First-principles data

formula & space group & method & remark & computed optical band gap (G0W0-BSE) [eV] \\
\hline
SrHgSb2O7 & Imma & G0W0 with the Bethe-Salpeter equation (from r²SCAN) & estimated for the indirect exciton, with the direct one at 2.72 eV & 2.10 \\